Crystal & System & Method & Remark & Length of the I–Al bond formed in the reaction, in the product geometry [Å] \\
\hline
amorphous Al2O3 with 7.2 F per nm² & ligand transfer F* + HI → I* + HF, which hands I to a top Al atom (originally bonded to 2 O and 2 F), 1.11 nm² cell & r2SCAN+rVV10 & one patch of a glass that a learned potential made; the surface is metastable, as it has a lower form & 2.46 \\